Calculated properties

## ZB indium monoarsenide, substitutional O impurity at the As site (O_As)
DD-RSH-CAM results
dNN(O–In) at q = +1: 2.18 Å
off-center distance of the O dopant, charge state +1: 0.48 Å

## gamma-indium(II) selenide (space group R3m), O in an interstitial position (O_i)
DD-RSH-CAM results
dNN(O–In) at q = 0: 1.97 Å